Calculated properties

Calculations on monoclinic ZrW3N4 (C2/m) with DFT (r2SCAN) yield an electronic density of states near the Fermi level (within about 0.2 eV) of 0.439 states/eV per atom.

Calculations on trigonal Zr3V3C4 (P3m1) with PET-OMat-S (machine-learned potential) (remark: without LO-TO splitting) yield a top zone-centre optical mode of 624 cm^-1.